r2SCAN+rVV10 gives InMo3Re3Te8 in R3 a ρ of 8.76 g cm⁻³, a ΔE vs. competing phases of 76 meV per atom and an E_coh of 4.50 eV per atom. r2SCAN+rVV10 gives ZnSn2O3 in Imm2 a ρ of 5.68 g cm⁻³, a ΔE vs. competing phases of 136 meV per atom and an E_coh of 4.26 eV per atom. r2SCAN predicts that Au3In2Ga in Cmcm has a ρ of 11.83 g cm⁻³, a ΔE vs. competing phases of 9 meV per atom, an E_coh of 3.23 eV per atom and a density of states at the Fermi energy of 0.33 per eV per atom. r2SCAN predicts that BaPd5 in P6/mmm has a ρ of 9.58 g cm⁻³, a ΔE vs. competing phases of -15 meV per atom, an E_coh of 4.12 eV per atom and a density of states at the Fermi energy of 0.91 per eV per atom. Experimentally, it has a density of 9.66 g/cm³ (CaCu5 type, X-ray density, X-ray powder diffraction). r2SCAN gives La2WO6 in Pmn2_1 a ρ of 6.82 g cm⁻³, a ΔE vs. competing phases of 7 meV per atom and an E_coh of 6.92 eV per atom. r2SCAN gives Mo8Si15 in I4/mmm a ρ of 6.40 g cm⁻³, a ΔE vs. competing phases of 44 meV per atom, an E_coh of 5.43 eV per atom and a density of states at the Fermi energy of 0.17 per eV per atom. r2SCAN gives Be3GePN5 in P1 a ρ of 4.00 g cm⁻³, a ΔE vs. competing phases of 22 meV per atom and an E_coh of 5.25 eV per atom. r2SCAN gives CdTiN2 in Pna2_1 a ρ of 5.62 g cm⁻³, a ΔE vs. competing phases of 126 meV per atom and an E_coh of 4.71 eV per atom. r2SCAN gives LiBa2GaP2Se in I-4m2 a ρ of 4.84 g cm⁻³, a ΔE vs. competing phases of 53 meV per atom and an E_coh of 3.86 eV per atom. r2SCAN gives Tc2Os3C in P-6m2 a ρ of 17.06 g cm⁻³, a ΔE vs. competing phases of 39 meV per atom, an E_coh of 7.45 eV per atom and a density of states at the Fermi energy of 0.46 per eV per atom. r2SCAN+rVV10 gives molybdenum diselenide (MoSe2) in P6_3mc a ρ of 6.81 g cm⁻³, a ΔE vs. competing phases of -236 meV per atom and an E_coh of 4.56 eV per atom. In experiments on MoSe2 (P63/mmc), the density is 6.9 g/cm³ and the cohesive energy is 4.55 eV per atom (heats of formation). r2SCAN predicts that zinc germanium nitride (ZnGeN2) in Pca2_1 has a ρ of 6.05 g cm⁻³, a ΔE vs. competing phases of -227 meV per atom and an E_coh of 4.04 eV per atom. r2SCAN predicts that L12 TiAl3 in Pm-3m has a ρ of 3.45 g cm⁻³, a ΔE vs. competing phases of 33 meV per atom, an E_coh of 4.27 eV per atom and a density of states at the Fermi energy of 0.55 per eV per atom. As measured, TiAl3 (I4/mmm) has a density of 3.35 g/cm³. r2SCAN+U predicts that MnNbBO5 in P-1 has a ρ of 4.54 g cm⁻³ and a ΔE vs. competing phases of 84 meV per atom. r2SCAN predicts that tetragonal thallium indium diselenide in I4/mcm has a ρ of 6.87 g cm⁻³, a ΔE vs. competing phases of -41 meV per atom and an E_coh of 3.06 eV per atom. When it is measured, the density is 7.18 g/cm³ (tetragonal, single crystal, 293 K). r2SCAN+D4 gives pilsenite (Bi4Te3) a ρ of 8.03 g cm⁻³, a ΔE vs. competing phases of 15 meV per atom and a density of states at the Fermi energy of 0.006 per eV per atom. In the lab, it shows a density of 8.45 g/cm³ (pilsenite).